First-principles data

crystal & system & method & remark & result \\
\hline
hafnium at the [1-10] tilt Σ3 (111) symmetric coincidence-site-lattice grain boundary in BCC Mo & solute swapped for a Mo atom 2.9 Å from the plane of the boundary, one per 0.69 nm² of boundary area & DFT (r2SCAN) & this method missed its lab check & segregation energy from a substitutional site in bulk Mo (negative if bound) 0.13 eV \\
Sb at the coincidence interface of Mo(001) with TiN(001) & one solute atom per 0.79 nm², matched at 8:9 surface cells, rotated by 45°, TiN strained by -0.7% and -0.7% & DFT-PBEsol & not checked against measurements; an idealized interface, with no sites tried inside the TiN & segregation energy from a substitutional site in bulk Mo (negative if bound) (most stable site) -1.43 eV \\